Q: What does r²SCAN+SOC give for Ge substituting for Al in LaYAl2 (space group P4/mmm) (1 in 16)?
A: The DOS near EF (about ±0.4 eV) is 0.464 states/eV per atom.

Q: What does r²SCAN-L give for a neutral indium vacancy in trigonal Y3Pt2AgIn3 (space group P31m, trigonal) (calculated in a cell of 27 atoms)?
A: The DOS near EF (about ±0.4 eV) is 0.535 states/eV per atom.

Task: estimate the r²SCAN result for a cobalt-for-iron substitution in monoclinic FeIrPt6 (space group C2/m, monoclinic) (1 out of 4).
Answer: DOS near EF (about ±0.4 eV) 0.817 states/eV per atom, spin polarization ratio near the Fermi energy -0.96 %, total spin moment ms of the cell 18.46 Bohr magnetons and maximum atom-resolved spin moment 3.556 Bohr magnetons

Task: estimate the PBEsol result for monoclinic Ca2Rh2SnSiN2 (space group P2_1/m, monoclinic).
Answer: DOS near EF (about ±0.4 eV) 0.247 states/eV per atom and largest normal-mode wavenumber at the simulation cell's Brillouin-zone center 895.8 cm^-1

Q: What does r²SCAN-L give for hexagonal CrRu5 (space group P-62m, hexagonal)?
A: The DOS near EF (about ±0.4 eV) is 0.955 states/eV per atom.

Task: estimate the r²SCAN result for a neutral calcium vacancy (next to 9 Ca and 3 Mg) in hexagonal Ca5Mg (space group P-62m, hexagonal) (calculated in a cell of 36 atoms).
Answer: DOS near EF (about ±0.4 eV) 1.019 states/eV per atom

Task: estimate the r²SCAN+rVV10 result for neutral antisite copper on the tin sublattice in tetragonal Pd2CuSn (space group P4/mmm, tetragonal) (calculated in a cell of 32 atoms) (remark: doubtful: the average over energy may be far from the value at the Fermi level itself, and can even change the other way).
Answer: DOS near EF (about ±0.4 eV) 0.320 states/eV per atom

Q: What does r²SCAN-L give for monoclinic TiInSn (space group P2_1/m, monoclinic)?
A: The DOS near EF (about ±0.4 eV) is 0.583 states/eV per atom.

Q: What does r²SCAN+D4 give for tetragonal LaCu2O4 (space group I4_1/a, tetragonal)?
A: The DOS near EF (about ±0.4 eV) is 0.215 states/eV per atom, the spin polarization ratio near the Fermi energy is 79.76 % and the maximum atom-resolved spin moment is 0.343 Bohr magnetons.

Q: What does r²SCAN+SOC give for rhombohedral SnGe11 (space group R3, rhombohedral)?
A: The DOS near EF (about ±0.4 eV) is 0.040 states/eV per atom.

Q: What does PBEsol give for a vanadium-for-niobium substitution in trigonal HfTaNb (space group P3m1, trigonal) (1 out of 9)?
A: The DOS near EF (about ±0.4 eV) is 1.269 states/eV per atom.

Task: estimate the HSE06 result for a neutral silicon vacancy (10-fold site) in orthorhombic IrCo3Si2 (space group Pmc2_1, orthorhombic) (calculated in a cell of 24 atoms).
Answer: DOS near EF (about ±0.4 eV) 0.203 states/eV per atom, spin polarization ratio near the Fermi energy -0.72 %, total spin moment ms of the cell 16.97 Bohr magnetons and maximum atom-resolved spin moment 1.964 Bohr magnetons